DFT results

Task: estimate the r²SCAN result for rhombohedral Zn2AlIn3O8 (space group R-3m, No. 166) (remark: doubtful).
Answer: hole effective mass (harmonic mean over directions) 1.447 m_e

Task: estimate the r²SCAN+D3(BJ)-ATM result for trigonal Mo3S5Se (space group P3m1, No. 156).
Answer: hole effective mass (harmonic mean over directions) 0.910 m_e